DFT results

r2SCAN+rVV10 predicts that Hg4AsCl4 (space group C2/m) has a D_calc of 7.26 g/cm³, an energy relative to competing phases of 9 meV atom⁻¹ and an E_coh per atom of 1.91 eV per atom.